DFT results

HSE06 ΔSCF on r²SCAN geometries run on low-density amorphous InGaZnO₄ (4.75 g/cm³), Zn atom (with a share of the trapped electrons; neighbours O at 1.92 and 1.93 Å; nearest metal In at 2.51 Å; 4.99 Å from the defect) at interstitial H (charge -1; as a hydroxyl; nearest metals Ga at 2.4 Å, In at 2.5 Å, Zn at 2.7 Å, In at 2.9 Å and In at 3.0 Å) (remark: not checked against measurements; a learned potential made the glass; metals trap two of the electrons, and in HSE06 such forms are almost never as stable as charge +1; without the cell's charged background, about 0.2 eV higher per unit of positive charge) finished: ΔEB(Zn 2p) with respect to the pristine-film Zn average = 0.19 eV
LAK ΔSCF on r²SCAN geometries run on amorphous In-Ga-Zn oxide (In:Ga:Zn = 5:1:6), Zn atom (neighbours O at 1.98, 2.02, 2.03, 2.10 and 2.25 Å; nearest metal Zn at 2.92 Å), defect-free, quenched sample 1 (remark: not checked against measurements; a learned potential made the glass) finished: ΔEB(Zn 2p) with respect to the pristine-film Zn average = -0.19 eV